Calculated properties

r2SCAN+rVV10 with HSE06 band edges predicts that BeO (10−10) covered by Fe (110) has a Schottky barrier to the conduction band of 4.99 eV.
r2SCAN+rVV10 gives Be2C (111) on LaYO3 (110) a separation work of 1.23 J m-2, a minimum distance across the interface d_min of 1.60 angstrom and an interface dipole of 1.98 eV.
r2SCAN+rVV10 predicts that cubic CuI (100) on monoclinic Ga2O3 (100) has a separation work of 0.363 J m-2, a minimum distance across the interface d_min of 2.08 angstrom and an interface dipole of 0.963 eV.
r2SCAN+rVV10 with HSE06 band edges gives AgGaTe2 (101) covered by GeSb2Te4 (0001) a valence band offset (GeSb2Te4 relative to AgGaTe2) of 0.233 eV and a conduction band offset (GeSb2Te4 relative to AgGaTe2) of -0.598 eV.
r2SCAN+rVV10 gives Al (110) on Sr3SiO (100) a minimum distance across the interface d_min of 2.44 angstrom and an interface dipole of 2.26 eV.
r2SCAN with HSE06 band edges gives NbB2 on GaAs(110) (remark: this method failed a lab check: a barrier's change between two contacts on one III–V crystal; this method failed a lab check: a barrier's change between two nitrides or other such compounds on Si or Ge) a Schottky barrier to the conduction band of 0.347 eV and a Schottky barrier to the valence band of 0.879 eV.
r2SCAN+rVV10 predicts that In (110) on Pd (111) has a separation work of 3.15 J m-2, a minimum distance across the interface d_min of 2.59 angstrom and a work function of In minus that of Pd of -1.18 eV.
r2SCAN+rVV10 predicts that cubic C (111) on CuInS2 (101) has a minimum distance across the interface d_min of 1.83 angstrom.